Computed values

tetragonal lutetium nickel borocarbide [I4/mmm, No. 139], -0.75% uniaxial strain along [110] by MACE-MPA-0 (machine-learned potential) → cell volume per atom 10.5 Å^3/atom
tetragonal Fe2ZrSi2 [I4/mmm, No. 139], -1.2% biaxial strain in the (001) plane by DFT (PBE) → cell volume per atom 13.6 Å^3/atom